Simulation summary

crystal  symmetry  method  remark  formation energy per atom [eV per atom]  experiment
Sn3Pb3C4Ge2  P3m1  DFT (LDA)  doubtful: it includes the strain energy of another functional's geometry  0.96  -
Nb2CSi  R-3m  DFT-PBEsol  -  -0.49  -
Ba2FeTeO6  Fm-3m  DFT-PBEsol  -  -2.00  -
Bi2Se  I41/amd  DFT-PBEsol  -  -0.13  -
half-Heusler TiNiSi  -  PET-OMat-S (machine-learned potential)  -  -0.75  -
HfZr2N3  C2/m  SevenNet-0 (machine-learned potential)  -  -1.74  -
SrHgBr3  R3c  DFT-PBEsol  -  -1.41  -
GeBi2P2I2  R-3m  r2SCAN+rVV10  -  -0.19  -
WTiCGe  R3m  PET-MAD-S 1.6 (machine-learned potential)  -  -0.43  -
In4Ga3P6As  Cm  DFT-r2SCAN  -  -0.41  -
PrCrO3  Pm-3m  DFT-PBEsol  -  -2.74  -
Fe4Co3Ni  P4/mmm  PW91  doubtful: it includes the strain energy of another functional's geometry  -0.02  -
Zr3Si  P42/n  BLYP  doubtful: it includes the strain energy of another functional's geometry  -0.46  formation enthalpy = -0.564 eV/atom (single crystal, 298.15 K)
Pb4FeRuTa2O12  I4/mmm  optB86b-vdW  doubtful: it includes the strain energy of another functional's geometry  -1.94  -
Ga3O4  Fd-3m  MACE-MPA-0 (machine-learned potential)  -  -1.79  -
Sc2AlN3  I4/mmm  AM05  doubtful: it includes the strain energy of another functional's geometry  -1.83  -
CuHg3  P63/mmc  DFT-PBEsol  -  0.15  -
Cu2SbCl  P3m1  PET-MAD-S 1.6 (machine-learned potential)  doubtful: it includes the strain energy of another functional's geometry  -0.10  -
CoCuAl4O8  F-43m  DFT-PBEsol  -  -2.37  -
Ta3NbC4  I4/mmm  optB88-vdW  doubtful: it includes the strain energy of another functional's geometry  -0.72  -
NiCr2S4  Fd-3m  DFT (LDA)  doubtful: it includes the strain energy of another functional's geometry  -0.74  -
Cr3MnTe4  P2/m  DFT (LDA)  doubtful: it includes the strain energy of another functional's geometry  0.19  -
In6PAs5  P3m1  DFT-PBEsol  -  -0.19  -
Sn8STe7  Pmmm  DFT-PBEsol  -  -0.29  -
NbIrSi  Pnma  optB88-vdW  -  -0.78  -
CrV3O6F2  Amm2  PBE+U  -  -2.62  -
CdAl2Te4  Fd-3m  PBEsol+D3(BJ)  doubtful: it includes the strain energy of another functional's geometry  -0.28  -
CsPt2S3  R-3m  DFT-PBEsol  -  -0.74  -
Ca2TaO4  Cmce  MACE-MPA-0 (machine-learned potential)  -  -2.97  -
Ru3Ag  Immm  PET-MAD-S 1.6 (machine-learned potential)  -  0.57  -
SrAg5  P6/mmm  DFT-PBEsol  -  -0.17  -
InCo2Sb  P-6m2  DFT-r2SCAN  doubtful: it includes the strain energy of another functional's geometry  0.08  -